Calculated properties

At the LAK + defect scattering theory level, off-center Cl on the Al site in monoclinic Al8Mo3 [C2/m] (Al(4i), nearest neighbor Al at 2.65 Å, β = 101°) (remark: not checked against measurements; only the initial slope, as a whole at.% may add far less; may not be converged with the cell's size) shows a residual resistivity in the dilute limit (averaged over directions) of 18300 μΩ cm per at.%.
According to r2SCAN + defect scattering theory, the carbon–vacancy complex (C_{i}–V_{Rh}) in cubic rhodium [Fm-3m] has a residual resistivity in the dilute limit of 4.18 μΩ cm per at.%.
According to RPBE + defect scattering theory, the oxygen–vacancy complex (O_{i}–V_{Al}) in orthorhombic Al6Re [Cmcm] (vacant Al 8e position) (remark: not checked against measurements; only the initial slope, as a whole at.% may add far less; probably only metastable against splitting into two defects) has a residual resistivity in the dilute limit (averaged over directions) of 63.3 μΩ cm per at.%.
According to LAK + defect scattering theory, an added Cu atom in cubic cobalt disilicide [Fm-3m] (kick-out configuration on an Co site) (remark: not checked against measurements; less reliable, as a host atom has left its site) has a residual resistivity in the dilute limit of 10.1 μΩ cm per at.%.
According to r2SCAN + defect scattering theory, the oxygen–vacancy complex (O_{i}–V_{Nb}) in cubic niobium [Im-3m] has a residual resistivity in the dilute limit of 7.61 μΩ cm per at.%.
According to r2SCAN + defect scattering theory, a fluorine interstitial defect (F_{i}) in monoclinic CuAl [C2/m] (with one Cu atom displaced from its lattice site, β = 125°) (remark: not checked against measurements; less reliable, as a host atom has left its site) has a residual resistivity in the dilute limit (averaged over directions) of 14.8 μΩ cm per at.%, a residual resistivity in the dilute limit (along a) of 16.8 μΩ cm per at.%, a residual resistivity in the dilute limit (along b) of 12.5 μΩ cm per at.% and a residual resistivity in the dilute limit (along c) of 13.9 μΩ cm per at.%.
At the RPBE + defect scattering theory level, interstitial O next to a vacancy of Al in Al3Ni [Pnma] (vacancy on the 8d Al site) (remark: not checked against measurements; only metastable, as the same atoms are lower as a pair; another form has nearly the same energy) shows a residual resistivity in the dilute limit (averaged over directions) of 36.5 μΩ cm per at.%.
According to r2SCAN + defect scattering theory, an added Ru atom in Ru2Si [Pnma] (having taken the site of one Si, which it pushed off) (remark: not checked against measurements; less reliable, as a host atom has left its site; may depend on the cell's size) has a residual resistivity in the dilute limit (averaged over directions) of 112 μΩ cm per at.%, a residual resistivity in the dilute limit (along a) of 147 μΩ cm per at.%, a residual resistivity in the dilute limit (along b) of 65.5 μΩ cm per at.% and a residual resistivity in the dilute limit (along c) of 124 μΩ cm per at.%.